The neutral point defect V_{Sr} in Al4SrY (F-43m) (24-atom simulation cell) was studied in DFT-HSE06, where its density of states within about 0.4 eV of the Fermi level equals 0.428 states/eV per atom.

BaPt4Ge12 (Im-3) was studied in DFT-HSE06, where its density of states within about 0.4 eV of the Fermi level equals 0.418 states/eV per atom.

Within HSE06+D3(BJ), Se10Sn2TaTi2 (P3m1) is found to have a density of states within about 0.4 eV of the Fermi level of 0.218 states/eV per atom.

Within optB88-vdW, the neutral point defect V_{Pd} (site 3 of 3) in Cu6LaPd6 (C2/m) (26-atom simulation cell) is found to have a density of states within about 0.4 eV of the Fermi level of 0.338 states/eV per atom.

Within DFT-PBEsol, CNTiZr (R3m) is found to have a density of states within about 0.4 eV of the Fermi level of 0.292 states/eV per atom.

GaRu4Zr3 (R-3m) was studied in DFT-HSE06, where its density of states within about 0.4 eV of the Fermi level equals 0.317 states/eV per atom.

The neutral point defect V_{Pd} (site 2 of 4) in AuPd9Sn2 (P4/mmm) (24-atom simulation cell) was studied in mTASK, where its density of states within about 0.4 eV of the Fermi level equals 0.681 states/eV per atom.

YZrZn2 (Fm-3m) was studied in DFT-r2SCAN, where its density of states within about 0.4 eV of the Fermi level equals 0.849 states/eV per atom.